Calculated properties

| crystal | space group | system | measured | theory | remark | result |
|---|---|---|---|---|---|---|
| FePdSnPb3 | C2 | - | - | SevenNet-0 (machine-learned potential) | - | mean atomic volume 23.0 Å³ per atom |
| Hf4CN2(100) surface | I-4m2 | 11.3 Å thick film | - | GGA-PBE | - | electronic DOS in a window of about ±0.2 eV centered on the Fermi energy 0.493 states/eV per atom |
| CoNi2Al3 | Cmmm | neutral Al vacancy (V_Al) (next to 2 Co and 6 Ni), cell size N_atoms = 24 | - | GGA-PBE | - | average outward movement of the atoms coordinating the defect site -0.017 Å; largest displacement magnitude among host-lattice atoms 0.037 Å |
| InAlSbBi | R3m | - | - | SevenNet-0 (machine-learned potential) | - | formation energy from the elements -0.03 eV/atom |
| β-trisilicon tetranitride(0001) surface | P6_3/m | 7.3 Å thick film | - | HSEsol | - | IP 6.68 eV |
| ZrSiO4 | I-4m2 | (100) surface, 5.6 Å film | - | r²SCAN | doubtful: it includes the strain energy of another functional's geometry | surface energy 0.76 J m⁻² |
| Fe2PtPd | I4/mmm | - | - | r2SCAN+rVV10 | - | net magnetization 1.75 μB per atom |
| TiPtSi2 | Pm | neutral Si-on-Pt antisite (Si_Pt) (next to 6 Si and 4 Ti), 32-atom supercell, referenced to the pure elements | - | PET-OMAD-S (machine-learned potential) | - | formation energy E_f 1.61 eV |
| NiCu(11-20) surface | P-6m2 | 6.2 Å thick film | - | GGA-PBEsol | - | workfunction 4.66 eV |
| cubic cesium hexaiodozirconate(111) surface | - | 20.0 Å thick film | - | DFT-LDA | - | IP 5.79 eV |
| SnMoSe4 | P-6m2 | - | - | rev-vdW-DF2 | - | electronic DOS in a window of about ±0.4 eV centered on the Fermi energy 0.320 states/eV per atom |
| KGdO2(11-20) surface | R-3m | 5.2 Å thick film | - | PET-OMat-S (machine-learned potential) | - | surface energy 1.06 J m⁻² |
| MoWTe4 | - | sheet | - | DFT-LDA | - | IP 5.07 eV |
| ordered Hf0.5Zr0.5O2 | Pc | - | - | r2SCAN+D3(BJ)-ATM | - | mean atomic volume 11.2 Å³ per atom |
| ZrPtSi(110) surface | F-43m | 4.3 Å thick film | - | DFT-LDA | - | workfunction 3.36 eV |
| B1 cadmium monosulfide(001) surface | - | 10.8 Å thick film | - | GGA-PBE | doubtful: it includes the strain energy of another functional's geometry | surface energy 0.22 J m⁻² |
| NaTl-type lithium aluminide | - | substitutional In impurity at the Li site (In_Li), 1/16 substitution | - | GGA-PBE | - | lattice parameter a 6.417 Å; doped-site bond distance d_avg, averaged over the 8 nearest neighbours 2.841 Å; relative change in volume per atom 3.022 % |
| PdPt3Ge4 | Pm | - | - | WC | - | electronic DOS in a window of about ±0.4 eV centered on the Fermi energy 0.274 states/eV per atom |
| delta′-dititanium nitride(110) surface | - | 10.2 Å thick film | - | GGA-PBEsol | - | workfunction 3.31 eV |
| rutile tin(IV) oxide(001) surface | P4_2/mnm | 6.5 Å thick film | SnO2 (P42/mnm): electron affinity = 4.8 eV | HSE | - | EA 5.93 eV |
| titanium disilicide | - | (001)-oriented film, roughly 8 Å in thickness, outermost Ti sites occupied by V | - | DFT-LDA | - | electronic DOS in a window of about ±0.2 eV centered on the Fermi energy 0.700 states/eV per atom |
| WTaS2Se2 | P-6m2 | neutral S-on-W antisite, 24-atom cell, from the pure elements | - | PBE+D3(BJ) | - | formation energy E_f 4.82 eV |
| K6Si2O7 | P2_1/c | neutral O vacancy (V_O) (site 4 of 4), 30-atom supercell, referenced to the pure elements | - | GGA-PBEsol | doubtful: it includes the strain energy of another functional's geometry | formation energy E_f 5.94 eV |
| TiCrO4(100) surface | Pmn2_1 | 4.4 Å thick film | - | GGA-PBEsol | - | maximum local spin moment 2.046 μ_B |